Simulation summary

Compound & System & Functional & Remark & Energy relative to the polar Pca21 film [meV per formula unit] \\
\hline
antipolar Pbca phase of HfO$_{2}$ with Sc substituted on 6.25% of the cation sites and 1.56% of the O sites vacant for charge compensation & on a (001) polar-phase template at +1% epitaxial strain, in its own energetically favored orientation, one Hf$_{30}$Sc$_{2}$O$_{63}$ quasirandom configuration & r²SCAN & not checked against measurements & -15.3 \\